Simulation summary

r²SCAN predicts that interstitial O in amorphous InGaZnO4 of low density (5.24 g/cm³) (at a site where it rests at charge 0 as a peroxide ion, with O bonded to Ga at 1.87 Å, Zn at 2.11 Å, and O bonded to Ga at 1.91 Å, In at 2.54 Å) (remark: a learned potential made the glass; not checked against measurements, and a related check on crystals missed; a single hole may be bound too weakly; one site in one model; a lower form of another sort isn't counted) has a transition level below conduction band (0/-1) of 0.41 eV and a transition level above valence band (0/-1) of 0.84 eV.